Computed values

## Si–Si bond breaking by F⁻ attack on SiH(SiH3)(OH)-SiH3 in water (cluster model for Si), 3 further explicit waters, etchant at 1 mol/L, associative path
DLPNO-CCSD(T)/CBS//B3LYP-D4 plus ωB97M-V/SMD solvation results
remark: this method missed its lab check
Gibbs free energy of the reactant complex relative to the separated reactants at 25 °C: 23.7 kJ mol⁻¹
ΔG of TS1 for Si-F bond formation at 25 °C with respect to the separate reactants: 50.1 kJ mol⁻¹
G_rel of the 1st intermediate (adduct, T = 25 °C, referenced to separated reactants): 40.2 kJ mol⁻¹
free energy of intermediate 2, with the bond cleaved and a new group on the centre, relative to the isolated reactants at 25 °C: 52.8 kJ mol⁻¹
free energy of the product complex with respect to the isolated reactants at 25 °C: -59.6 kJ mol⁻¹

## free-standing (101) slab of tetragonal (P42/nmc) Hf0.5Zr0.5O2 with 5 cation layers, indexed on a 3.6 × 3.6 × 5.2 Å cell, Hf and Zr in alternate planes, with 2 H2O taken up on each face per 45 Å² cell
r2SCAN on r2SCAN+rVV10 geometries results
remark: the same calculation in r2SCAN+rVV10 missed its lab check; it may have no barrier to the lower form; only metastable
γ_surf (mean of both faces, relative to the crystal and free H2O at 0 K): 0.29 J m⁻²
integral adsorption energy per H2O, starting from the uncovered film (negative for exothermic uptake): -1.382 eV

## gas-phase electron-impact dissociative ionization SiH3Br + e⁻ → H⁺ + SiH2Br + 2e⁻
B2GP-PLYP-D3(BJ)//ωB97X-D3(BJ) results
remark: not checked against measurements
0 K thermochemical limit for the reaction: 17.35 eV

## detachment of CH2CHCHCH from surface-bound Ru(CH2CHCHCH), with both CH2CHCHCH and Ru staying adsorbed, on Ru(10-15)
harmonic transition-state theory on RPBE//rev-vdW-DF2 results
log10 of the forward rate constant in s⁻¹ at 200 °C: 6.3
log10 of the forward rate constant in s⁻¹ at 300 °C: 7.4
log10 of the forward rate constant in s⁻¹ at 400 °C: 8.2
log10 of the backward rate constant in site⁻¹ s⁻¹ at 300 °C and unit coverages: 12.6

## amorphous SiO2 of low density, one CO2 molecule, at one cell's lowest site, centred 2.85 Å from the nearest atom of the undisturbed glass, closest contact C to O 2.86 Å
r2SCAN+rVV10 results
remark: not checked against measurements; the glass is a bond-switching model
insertion energy (from the gas phase, negative when bound): -0.47 eV
zero-point vibrational energy (ZPVE) correction to the solution energy: 0.02 eV

## gaseous GeI2, name: diiodogermylene
binary-encounter-Bethe (BEB) theory on Hartree-Fock orbitals with an ωB97M-V threshold results
remark: not checked against measurements
maximum total ionisation cross section by electron impact: 14.4 Å²
electron kinetic energy at the ionisation cross-section peak (E_peak): 52 eV

## Pt(MeCp)Me3 adsorbed on bare bixbyite Y2O3(111), coverage 0.52 per nm², intact
r2SCAN+rVV10 results
remark: not checked against measurements; partly dissociated, with a bond stretched by over 18%
E_ads (negative for stable adsorption): -1.48 eV

## InGaZnO4 (R3m) with Ta on 25% of the In sites (3.1×10²¹ cm⁻³), crystal with Ga and Zn in separate layers, periodic array of neutral dopants, at the undoped r2SCAN lattice, no spin-orbit coupling
r2SCAN meta-GGA results
remark: the same calculation in HSE06 missed its lab check; its carriers are neither clearly free nor bound
calculated E_g(doped) − E_g(undoped), taken between host-like band edges: 0.003 eV

## dissociation of adsorbed SiBr3N(CH3)2 into adsorbed N(CH3)2 and SiBr3 on the Si-terminated TaSi2(10-12) surface
optB88-vdW//rev-vdW-DF2 results
remark: the same calculation in rev-vdW-DF2 missed its lab check
reaction barrier measured from the adsorbed reactant: 1.06 eV
apparent activation energy relative to the gas-phase reactant: 0.14 eV

## O-covered Ir(111) (0.25 ML, fcc sites, 2×2), Cl atom (in ClHSi; bonded to Si, and to Ir of the surface) of reacted SiH2Cl2 (split into ClHSi (on Ir and O), OH (with O from the slab, with no bond to the surface) and Cl (on Ir)), coverage 0.98 per nm²
r2SCAN ΔSCF on r2SCAN+rVV10 geometries results
remark: not checked against measurements; other products may be lower
chemical shift of the chlorine 2p3/2 binding energy relative to chlorine bonded to silicon in SiH2Cl2 vapour, corrected by adding the work function of the adsorbate-free surface: -2.07 eV
initial-state component of the Cl 2p3/2 binding energy shift with respect to Cl bound to Si in gaseous SiH2Cl2, vacuum-referenced by adding the adsorbate-free surface's work function: 1.00 eV
Cl 2p3/2 BE shift due to final-state effects, referenced to Cl bound to Si in SiH2Cl2 vapor (WF of the adsorbate-free surface added to the BE): -3.07 eV

## P21/c monoclinic phase of ZrO2 with La dopants at 12.5% of cation sites and charge-neutralizing O vacancies at 3.12% of sites, clamped to the polar phase's (111) plane at +2% biaxial strain, in its own lowest orientation, one quasi-random Zr28La4O62 cell
r2SCAN+rVV10 results
volume per cation site: 35.47 Å3
average biaxial film stress σ_f (compressive negative): -1.5 GPa

## isolated neutral Be–Ne diatomic system, lowest electronic state found, head-on collision, by centre-of-mass energy
scalar-relativistic r2SCAN results
remark: not checked against measurements
internuclear separation at closest approach for E = 1 eV: 1.734 Å
internuclear separation at closest approach for E = 3 eV: 1.263 Å
internuclear separation at closest approach for E = 10 eV: 0.982 Å
internuclear separation at closest approach for E = 30 eV: 0.777 Å
internuclear separation at closest approach for E = 100 eV: 0.565 Å
internuclear separation at closest approach for E = 300 eV: 0.3633 Å

## gas-phase reaction Fe(CO)4(PF3) → Fe(CO)3(PF3) + CO
ωB97M-V//PBE0-D3(BJ) results
remark: this method missed its lab check; unsure, as CCSD(T) disagrees
bond dissociation enthalpy at 298 K: 138.5 kJ mol⁻¹
G(products) − G(reactants) at 298 K and 1 bar: 86 kJ mol⁻¹
G(products) − G(reactants) at 500 K and 1 bar: 51 kJ mol⁻¹
G(products) − G(reactants) at 700 K and 1 bar: 15 kJ mol⁻¹

## N on O's site in amorphous In-Zn oxide (In:Zn = 5:1), at an O site originally bonded to Zn at 1.86 Å, Zn at 1.98 Å, In at 2.04 Å, Fermi level at the conduction band minimum, against ½N2 and ½O2
DD-PBE0 results
remark: a learned potential made the glass; not checked against measurements, and a related check on crystals missed; one site in one model
energy of formation for charge state +1: 5.03 eV
energy of formation for charge state -1: 4.49 eV

## the reaction Mo(CH3NCH2)(N(CH3)2)3* → Mo(N(CH3)2)3* + CH3NCH2* on Mo(111)
optB88-vdW//rev-vdW-DF2 results
remark: this method puts whole depositions too far uphill
reaction energy relative to isolated adsorbed species, without coadsorbate interactions: -2.38 eV

## bare W(110), reacted XeF2 (split into Xe (on W) and 2 × F (on W)), coverage 0.88 per nm²
r2SCAN on r2SCAN+rVV10 geometries results
remark: other products may be lower
work function with the adsorbate present: 4.76 eV

## F-43m InP host with carbon incorporated at 3.7% of the phosphorus lattice positions (7.3×10²⁰ cm⁻³), periodic array of neutral dopants, at the undoped r2SCAN+rVV10 lattice, no spin-orbit coupling
r2SCAN meta-GGA results
remark: not checked against measurements
zone-folding-corrected Fermi velocity ratio v_F(doped)/v_F(undoped band): 0.97
Fermi-surface spectral weight of the unfolded band: 98 %
C character of the band at the Fermi surface: 3.2 %
projection of the pristine host band onto the atom the dopant replaces, at the Fermi surface: 2.7 %

## a-InGaZnO4 obtained at a quenching rate of 270 K ps⁻¹, O atom (bonded to 2 Ga and 1 Zn; 3.66 Å from the defect) at interstitial H (charge +1; as a hydroxyl; nearest metals Zn at 2.5 Å, Zn at 2.5 Å, In at 2.7 Å, Ga at 3.0 Å and Ga at 3.0 Å)
LAK on r2SCAN geometries results
remark: such values missed their lab check; a learned potential made the glass
NQCC C_Q for ¹⁷O: 4.80 MHz

## rutile-type TiO2 with 1 Al and 1 Ta substituted on the Ti sublattice per 8-formula-unit cell, lowest arrangement found, (110) film at -2% biaxial strain, space group Cm, the ideal rutile cell's axes a ≤ b
DFT-LDA results
remark: the same calculation in r2SCAN+rVV10 missed its lab check; for one orientation of the dopants; the cell is polar, so this may be a frozen ferroelectric's response; r2SCAN+rVV10 missed a lab check of how strain shifts anatase's soft mode; undoped rutile TiO2 comes out much too soft
soft-mode wavenumber along a: 61 cm-1
b-axis soft-mode frequency: 61 cm-1
soft TO mode frequency for E ∥ c: 225 cm-1
soft-mode fraction of the ionic dielectric constant along a: 0.13
relative weight of the soft mode in the phonon part of the permittivity (E ∥ b): 0.13
Δε_soft/ε_ion along c: 0.23

## β-Si3N4 (0001) facet functionalized with NH2 at 6.0/nm² and NH at 6.0/nm², N atom (in C6H23HfN6Ti; bonded to 2 H, Hf and Ti) of the adsorbed product of the step Hf-N-H* + Ti(NMe2)4 → Hf-N-Ti(NMe2)3* + HNMe2 (earlier: HfCl4 binds at N-H and loses Cl as HCl, then NH3 replaces the grafted group's Cl with NH2, releasing HCl (three times)), coverage 0.67 per nm²
PBEsol ΔSCF on r2SCAN+rVV10 geometries results
remark: not checked against measurements; the product may have lower forms
N 1s chemical shift referenced to the nitrogen atom bonded to 3 H in the free NH3 molecule: -4.40 eV

## polar orthorhombic (Pca21) HfO2 with Al on 12.5% of the cation sites and compensating vacancies on 3.12% of the O sites, (001) film at 0% biaxial strain, one quasi-random Hf28Al4O62 cell
DFT (PBEsol) results
remark: not checked against measurements; a more distorted form of the stress-free polar phase is lower
average clamped static dielectric constant: 24.7
κ along the surface normal of the film (static, fixed strain): 28.8
ε_∞ (mean): 4.88
long-axis (a) static dielectric constant, strain-clamped: 19.8
b-axis static k value at fixed strain: 25.5
static dielectric constant along the polar c axis at fixed strain: 28.8

## SnZn2O4 [P4_122, No. 91], C at the Zn position (C_Zn), on the 4a site with 6 O neighbours at a mean 2.13 Å
r2SCAN meta-GGA results
QTAIM charge of the C atom with the defect in the +2 charge state: 2.30 e

## otherwise clean Ge(001)-2×1 in which the first atom's dimer partner is one C atom, reaction Cl* + H* → HCl(g) (recombinative desorption) at neighbouring atoms of two dimers in one row (Ge-Cl and Ge-H), 2.56 nm² cell
HSE06-D3(BJ)//r2SCAN+rVV10 results
remark: not checked against measurements
reaction energy to the separated products: 1.54 eV
energy of reaction to the adsorbed products (desorption not included): 1.41 eV
E_des (product): 0.13 eV

## diffusion of the Co self-interstitial along the coincidence interface of Si-terminated CoSi2(111) with Ta-terminated WC-type TaN(0001), matched at 7:12 surface cells, rotated by 10.9°, TaN strained by -2.2% and -2.2%
DFT (PBEsol) results
remark: the same calculation in r2SCAN missed its lab check; an idealized interface; may depend on the cell's width
E_m along [-101]: 2.33 eV
E_m along [1-21]: 2.33 eV
minimum migration barrier over directions, relative to the bulk value: -0.26 eV
migration barrier in the easiest direction minus the bulk's, plus the segregation energy: -0.29 eV

## isolated neutral Mg–Mn diatomic system, lowest electronic state found
scalar-relativistic r2SCAN results
ΔE from the lowest to the next-lowest electronic configuration found at R = 0.9 Å: 0.19 eV
ΔE from the lowest to the next-lowest electronic configuration found at R = 1 Å: 0.02 eV
ΔE from the lowest to the next-lowest electronic configuration found at R = 1.1 Å: 0.04 eV
ΔE from the lowest to the next-lowest electronic configuration found at R = 1.2 Å: 0.43 eV
ΔE from the lowest to the next-lowest electronic configuration found at R = 1.3 Å: 0.92 eV
ΔE from the lowest to the next-lowest electronic configuration found at R = 1.4 Å: 0.82 eV

## product complex for the gas-phase ligand-exchange reaction BBr3 + AlH3 → BHBr2 + AlH2Br, singlet
ωB97M-V//ωB97X-D3(BJ) results
remark: not checked against measurements
H_rel (298 K, separated reactants as zero): -215.9 kJ mol⁻¹

## Si-I, interstitial Y atom (Y_i), charge +1, spin 1, about C3v symmetry, nucleus: Si with 4 Si at 2.31 to 2.55 Å and 1 Y at 2.57 Å, 2.57 Å from the atom with the most spin, mean of 3 alike
r2SCAN on HSE06 geometries results
remark: the ground state is unsure
Voronoi atomic spin population ρ: 0.043 electrons

## isolated neutral He–Si diatomic system, lowest electronic state found, positive if the Si end is positive
scalar-relativistic r2SCAN results
dipole moment function μ(R) at R = 0.05 Å: -0.38 D
dipole moment function μ(R) at R = 0.07 Å: -0.69 D
dipole moment function μ(R) at R = 0.1 Å: -1.11 D
dipole moment function μ(R) at R = 0.125 Å: -1.34 D
dipole moment function μ(R) at R = 0.15 Å: -1.47 D
dipole moment function μ(R) at R = 0.2 Å: -1.50 D

## amorphous gallium-zinc oxide (5:1 Ga:Zn), O atom (bonded to 1 Ga and 3 Zn; 2.65 Å from the defect) at an O vacancy (charge 0; the missing O was bonded to 2 Ga and 2 Zn; nearest metals Ga at 1.5 Å, Ga at 1.7 Å, Zn at 2.5 Å, Zn at 2.6 Å and Ga at 3.3 Å)
HSE06 on r2SCAN geometries results
remark: such values missed their lab check; a learned potential made the glass
NQCC C_Q for ¹⁷O: 2.63 MHz

## gaseous NHCl2, name: dichloroamine
ωB97X-D3(BJ) results
ω_harm (mode 1 of 6, numbered by increasing wavenumber): 304 cm-1
ω_harm (mode 2 of 6, numbered by increasing wavenumber): 665 cm-1
ω_harm (mode 3 of 6, numbered by increasing wavenumber): 772 cm-1
ω_harm (mode 4 of 6, numbered by increasing wavenumber): 1018 cm-1
ω_harm (mode 5 of 6, numbered by increasing wavenumber): 1373 cm-1
ω_harm (mode 6 of 6, numbered by increasing wavenumber): 3516 cm-1

## reaction TiCl4(g) + SiCl4(g) + 4 H2(g) → TiSi(s) + 8 HCl(g)
optB88-vdW//rev-vdW-DF2 results
remark: this method missed its lab check, putting depositions too far uphill
electronic energy of reaction: 6.73 eV
Gibbs free energy of reaction at 200 °C and 1 bar partial pressure of each gas: 5.27 eV
Gibbs free energy of reaction at 300 °C and 1 bar partial pressure of each gas: 4.96 eV
Gibbs free energy of reaction at 400 °C and 1 bar partial pressure of each gas: 4.66 eV

## TlSr [Pm-3m, No. 221]
DFT (PBEsol) results
a-axis lattice constant: 4.019 Å
experimental value: a = 4.032 Å (CsCl type (B2), X-ray diffraction)